Formula	Space group	System	lab value	Functional	Remark	Result
potassium cesium antimonide (CsK2Sb)	#225	-2% biaxial strain in the (001) plane	CsK2Sb (cubic, AlCu2Mn type, Fm-3m): band gap 1.0 eV (p-type)	AM05	-	calculated lowest direct bandgap 0.980 eV
Al4 As2 P1 Sb1	#121	-	-	PET-OMat-S (machine-learned potential)	-	bulk modulus K 65 GPa
Li1 S1 Tl1	#156	-	-	N12-SX	-	calculated lowest direct bandgap 2.706 eV
Li3 Pb1	#225	at 3 GPa	-	BEEF-vdW	-	N(E) within ~0.2 eV of EF 0.298 states/eV per atom; average Fermi velocity 8.836 10⁵ m/s
Al1 Ga2 Sb5 Tl2	#160	-	-	r2SCAN	-	crystal density 6.098 g/cm³; average nearest-neighbor distance ⟨dNN⟩ 2.706 Å; unit cell dimension a 4.496 Å; unit cell dimension c 55.26 Å; average nearest-neighbor distance at the 4-coordinate Tl site 2.837 Å
S3 Se1 Zr4	#107	-	-	LAK	doubtful: it includes the strain energy of another functional's geometry	mixing energy relative to ZrS and ZrSe in the P4/nmm structure 15.20 meV/atom
Al4 Bi1 N1 P2	#115	on the lattice of Al4NP2Sb	-	r2SCAN	-	lowest ω_opt(Γ) (< 0 if imaginary) 47.86 cm-1
Hf1 S6 Sn1 Zr1	#149	-	-	TASK	-	calculated lowest direct bandgap 1.592 eV
Mg1 O8 Zn7	#156	-	-	LDA	-	mean atomic volume 11.4 Å³ per atom
TiSnO4	I41/amd	-	-	PBEsol	-	lowest ω_opt(Γ) (< 0 if imaginary) -107.8 cm-1
Cu2 S1 Te2	#12	+3% biaxial strain in the (001) plane, other dimensions held	-	r2SCAN	-	calculated energy band gap 0.00 eV
NbC	Pm-3m	-	-	r2SCAN	-	N(E) within ~0.2 eV of EF 1.011 states/eV per atom
As1 Ca1 P1 Pd2	#107	-	-	MACE-MPA-0 (machine-learned potential)	-	c44 26.19 GPa; Poisson's ratio from the Hill-averaged bulk and shear moduli 0.376; polycrystalline longitudinal elastic wave velocity vl 4.364 km s⁻¹; polycrystalline transverse sound velocity 1.943 km s⁻¹; Debye temperature (elastic) 248.2 K
Be2 Mg1 P2	#164	-	-	HSE06	-	calculated lowest direct bandgap 3.519 eV
Co4 Ge4 Nb1 Ta3	#215	-	-	MACE-MPA-0+D3(BJ) (machine-learned potential)	-	lowest ω_opt(Γ) (< 0 if imaginary) 102.2 cm-1
Ru1 Si1 Y1	#187	-	-	LDA	doubtful: it relaxed to a cell whose proportions differ from the given one's by over 8%	calculated energy band gap 0.00 eV
B2 C1 Te1	#122	-	-	PBEsol	doubtful: the gap is so narrow that the bands may be crossed or inverted	calculated energy band gap 0.05 eV
MgCo3Al2	P4/mmm	-	-	PBEsol	-	mean atomic volume 11.9 Å³ per atom
Mn1 O6 Pd2 Pt1	#65	+0.75% biaxial strain in the (001) plane	-	PBEsol	-	net spin moment 0.34 μ_B/atom
LiCa2SbO	P4/mmm	-	-	AM05	-	calculated lowest direct bandgap 0.279 eV
Al1 Ga2 N4 Sc1	#65	-	-	PBEsol	-	mean atomic volume 9.6 Å³ per atom
Si5C3Ge2	I-4m2	+1.6% biaxial strain in the (001) plane	-	r2SCAN	doubtful	E_strain 4.512 meV/atom
Au7Sn	Fm-3m	-	-	MACE-MPA-0 (machine-learned potential)	-	bulk modulus K 118 GPa
Hf1 Nb1 P1	#189	-	-	HSE12	-	calculated energy band gap 0.00 eV